clean Co(0001), recoil ejection of Co from the surface, kick 50° from the outward normal at a random open azimuth to the outermost Co atom with 9 Co-Co bonds to the surface, 0.63 nm² cell at 0 K, single trajectory after a 8.514 eV recoil; r2SCAN molecular dynamics; net upward shift of the cobalt atom 117.78 fs into the trajectory 3.53 Å; net upward shift of the cobalt atom 148.63 fs into the trajectory 4.01 Å; net upward shift of the cobalt atom 194.07 fs into the trajectory 4.52 Å